α-cristobalite SiO₂(101) with a single-silanol density of 4.9 nm⁻², reaction O-Zr(NMe2)3* + H2S → O-Zr(NMe2)2(SH)* + HNMe2 (co-reactant's ligand exchange; following O-H* + Zr(NMe2)4 → O-Zr(NMe2)3* + HNMe2; the grafted Zr is bonded to one O and one OH of the surface), lateral cell size 1.63 nm²
functional: transition-state theory on HSE06-D3(BJ)//r2SCAN+rVV10
remark: r2SCAN+rVV10 missed its lab check on barriers; the products lie above the transition state; the starting surface has a lower form
log10 of the rate constant of crossing the barrier in s⁻¹ (from the adsorbed state, 300 °C): 9.9
log10 of the rate constant of crossing the barrier in s⁻¹ (from the adsorbed state, 400 °C): 10.2

otherwise clean Ge(001)-2×1, reaction BCl2* → BCl* + Cl* (decomposition of an adsorbed fragment; the group's Cl moves to a surface Ge atom that is three or more bonds from its site, and its B atom bonds to a surface Ge atom that is bonded to its site) at neighbouring atoms of two dimers in one row (Ge-BCl2 and Ge-Cl), 2.56 nm² cell
functional: transition-state theory on r2SCAN+rVV10
remark: this method missed its lab check on barriers
log10 of the rate constant of crossing the barrier in s⁻¹ (300 °C): 4.3
log10 of the rate constant of crossing the barrier in s⁻¹ (400 °C): 5.5
log10 of the rate constant of crossing the barrier in s⁻¹ (500 °C): 6.4